Computed values

r2SCAN predicts that CdSnGeAsP (P1) (remark: may be too low, without LO-TO splitting) has a highest phonon frequency of 329 cm-1.
HSE06 + spin-orbit coupling gives CB electrons in Ba2BiInS5 (No. 36) a Seebeck coefficient at 300 K (doping 1e+18 per cm³) of -569 μV/K, a Seebeck coefficient at 300 K (doping 1e+19 per cm³) of -371 μV/K, a Seebeck coefficient at 300 K (doping 1e+20 per cm³) of -178 μV/K and a Seebeck coefficient at 300 K (doping 1e+21 per cm³) of -29 μV/K.
r2SCAN gives Ca5As3F (No. 140) an electron Frohlich coupling of 1.78, an electron polaron binding of 46 meV, an electron polaron mass of 0.98 m_e, a hole Frohlich coupling of 1.43, a hole polaron binding of 37 meV and a hole polaron mass of 0.62 m_e.
r2SCAN + spin-orbit coupling predicts that valence-band holes in GaAl(BO3)2 (No. 148) has a highest power factor over relaxation time (300 K) of 24 ×10¹⁰ W/(m K² s), a highest power factor over relaxation time (600 K) of 51 ×10¹⁰ W/(m K² s) and a highest power factor over relaxation time (900 K) of 62 ×10¹⁰ W/(m K² s).
r2SCAN+U predicts that MgFeF4 (No. 65) has a theoretical band gap of 3.3 eV.
r2SCAN predicts that 3R-AgRhO2 (calculated at 300 K) has a cubic forces at classical thermal displacements percent of harmonic of 15, a four phonon percent of heat carrying phonons scattering of 17 and a tunnelling percent of conductivity of 0.00.
r2SCAN+U gives Li2NiO2 (No. 71) a nearest neighbours (Ni–O) of 1.88 Å and a nearest neighbours (Li–O) of 1.94 Å.
HSE06 + spin-orbit coupling predicts that valence-band holes in Sc2S3 (scandium(III) sulfide) (No. 15) has a Seebeck coefficient at 900 K (doping 1e+18 per cm³) of 686 μV/K, a Seebeck coefficient at 900 K (doping 1e+19 per cm³) of 489 μV/K, a Seebeck coefficient at 900 K (doping 1e+20 per cm³) of 303 μV/K and a Seebeck coefficient at 900 K (doping 1e+21 per cm³) of 158 μV/K.
r2SCAN gives SrSc2O4 (Cmcm) a vibrational free energy (50 K) of 62 meV/atom, a vibrational free energy (100 K) of 60 meV/atom, a vibrational free energy (200 K) of 53 meV/atom, a vibrational free energy (298 K) of 37 meV/atom, a vibrational free energy (600 K) of -48 meV/atom and a vibrational free energy (1000 K) of -218 meV/atom.
r2SCAN gives ZrVO4F (C2/m) a rms displacement at 298 K (O, a) of 0.102 Å, a rms displacement at 298 K (O, b) of 0.112 Å, a rms displacement at 298 K (O, c) of 0.099 Å, a rms displacement at 298 K (F, a) of 0.089 Å, a rms displacement at 298 K (F, b) of 0.164 Å and a rms displacement at 298 K (F, c) of 0.091 Å.
r2SCAN+U gives V2Si2O7 (Fd-3m) (remark: without LO-TO splitting) a highest zone-center phonon of 926 cm-1.
r2SCAN+rVV10 gives BaAu2S2 (No. 141) a thermal expansion at 300 K (a) of 16.2 ppm/K, a thermal expansion at 300 K (b) of 16.2 ppm/K and a thermal expansion at 300 K (c) of -4.7 ppm/K.
HSE06 + spin-orbit coupling predicts that valence-band holes in Sr3Ga3SbSi2O14 (No. 150) (remark: The holes are so heavy that they may hop rather than move in bands, which the calculation assumes) has a Seebeck coefficient at 300 K (doping 1e+18 per cm³) of 786 μV/K, a Seebeck coefficient at 300 K (doping 1e+19 per cm³) of 587 μV/K, a Seebeck coefficient at 300 K (doping 1e+20 per cm³) of 389 μV/K and a Seebeck coefficient at 300 K (doping 1e+21 per cm³) of 193 μV/K.
r2SCAN+U gives NiCoCrO4 (No. 91) (remark: without LO-TO splitting) a highest zone-center phonon of 664 cm-1.
r2SCAN predicts that Cu2CdO4 (No. 88) (calculated at 300 K) has a lattice thermal conductivity within one 100 nm grain (a) of 5.2 W/(m K), a lattice thermal conductivity within one 100 nm grain (b) of 5.2 W/(m K) and a lattice thermal conductivity within one 100 nm grain (c) of 6.5 W/(m K).
r2SCAN + spin-orbit coupling gives electrons in Al2SiO4F2 (Pnma) a Seebeck coefficient at 900 K (doping 1e+18 per cm³) of -536 μV/K, a Seebeck coefficient at 900 K (doping 1e+19 per cm³) of -339 μV/K and a Seebeck coefficient at 900 K (doping 1e+20 per cm³) of -156 μV/K.